According to optB86b-vdW, In4Se3S2 in #12 has a density of states within about 0.4 eV of the Fermi level of 0.246 states/eV per atom.
According to AM05, a neutral La vacancy in LaAg4Sn in F-43m (24-atom cell) has a density of states within about 0.4 eV of the Fermi level of 0.303 states/eV per atom.
According to PBEsol+DMFT, a (110) slab of Mn2FeGa in #216 (film thickness 6.0 Å) has a largest lasting moment of a d shell in the paramagnet of 3.301 μB and a largest instantaneous moment of a d shell of 3.501 μB.
According to PBEsol+D3, a (010) slab of CaAuBiSe3 in #11 (film thickness 8.1 Å) has a calculated band gap of 1.16 eV.